DFT results

r²SCAN predicts that orthorhombic BaSn (Cmcm) has an unscreened plasma energy ħω_pl of 1.6 eV, a root-mean-square Fermi velocity of 0.41 ×10⁶ m/s, a spin-summed density of states at the Fermi energy of 0.25 per eV per atom, an Eliashberg coupling constant λ of 0.15, a λ<sub>tr</sub> of 0.15 and a median phonon energy weighted by α_tr²F(ω)/ω of 9.6 meV. r²SCAN gives cubic In<sub>4</sub>As<sub>3</sub>P (P-43m) a temperature coefficient of the valence band edge at room temperature (fixed lattice) of 0.12 meV/K, a fixed-lattice zero-point renormalisation of the valence band edge of 17 meV and a VBM renormalization at room temperature without thermal expansion of 45 meV.